When Si(C) (site 3 of 3) in Cu2C3S3 (P-1, #2) (site fraction 1/12) is calculated with r2SCAN+rVV10 (remark: doubtful: it includes the strain energy of another functional's geometry), the substitution energy is 1.14 eV.
We ran HSE06 on Nb substituting for Mo in Ti2WMoC3 (P1) (1 in 4) and found that its substitution energy is -0.73 eV.